Compound, Space group, Case, Functional, Remark, Work function [eV]
(110)-oriented MnRhNiGa surface, F-43m, 4.2-Å-thick slab, HSE03, -, 4.4
(11-20)-oriented HfPd4Al3 surface, R-3m, 4.4-Å-thick slab, DFT (PBEsol), -, 4.6
Y2ZrAs3, I4/mmm, "(110) surface, 11.3 Å film", DFT (PBEsol), -, 3.7
(110)-oriented La4Ag3Cu surface, P4/mmm, 5.2-Å-thick slab, DFT (r2SCAN), -, 2.8
BaPtNiAl5, Imm2, "(100) surface, 10.3 Å film", hybrid DFT (HSE06), -, 3.7
(100)-oriented Co2Pt2Ni7 surface, C2/m, 11.4-Å-thick slab, DFT (r2SCAN), -, 4.8
(101)-oriented V4Ru4Ir5 surface, I4/m, 10.5-Å-thick slab, hybrid DFT (HSE06), -, 4.6
(110)-oriented Heusler TiCu2Al surface, -, 8.4-Å-thick slab, hybrid DFT (HSE06), -, 4.6
(111)-oriented Ag3ZnIn8 surface, Pm-3m, 11.3-Å-thick slab, hybrid DFT (HSE06), -, 4.0
(110)-oriented TiMn2Sb surface, Fm-3m, 4.2-Å-thick slab, DFT (PBEsol), doubtful, 4.0
(110)-oriented Ag5Al2 surface, I4/mmm, 10.8-Å-thick slab, DFT (PBEsol), -, 4.5
(110)-oriented LaScZn2 surface, P4/mmm, 9.7-Å-thick slab, hybrid DFT (HSE06), -, 3.3